Calculated properties

When F<sub>6</sub>NiPb (R-3) is calculated with AK13, the maximum spin magnetic moment on a single atom is 1.724 μ_B. When AlCoIrTi (F-43m) is calculated with LDA (remark: doubtful: the smearing may have much effect on the result), the maximum spin magnetic moment on a single atom is 0.576 μ_B. When F<sub>6</sub>GaInMn (P312) is calculated with HSE06, the maximum spin magnetic moment on a single atom is 4.478 μ_B. When FeGeK<sub>2</sub>Te<sub>4</sub> (I-42m) (under uniaxial strain of -1% in the [001] direction) is calculated with M06-SX, the maximum spin magnetic moment on a single atom is 3.633 μ_B, the strain-induced change in total energy is 0.776 meV atom⁻¹ and the tension-positive uniaxial stress is -0.591 GPa. We ran PBEsol on NaO<sub>2</sub>Tb (I4<sub>1</sub>/amd) (biaxially strained by +1% in the (001) plane) and found that its maximum spin magnetic moment on a single atom is 5.813 μ_B, its strain-induced change in total energy is 1.905 meV atom⁻¹ and its average in-plane stress (tensile positive) is 2.253 GPa. We ran PBEsol+SOC on Mg<sub>2</sub>Mn<sub>3</sub>O<sub>8</sub> (P6<sub>3</sub>mc) and found that its maximum spin magnetic moment on a single atom is 2.743 μ_B and its highest atom-resolved orbital moment m<sub>L</sub> in absolute value is 0.020 μ_B. We ran PBEsol on CrTiSi3C5 (P3m1) (+0.5% biaxial strain in the (0001) plane) and found that its maximum spin magnetic moment on a single atom is 1.698 μ_B, its strain-induced change in total energy is 0.736 meV atom⁻¹ and its average in-plane stress (tensile positive) is 2.153 GPa. We ran sX-LDA on Br<sub>3</sub>ClV (Pmn2<sub>1</sub>) (pressurized to 4 GPa) and found that its maximum spin magnetic moment on a single atom is 1.369 μ_B.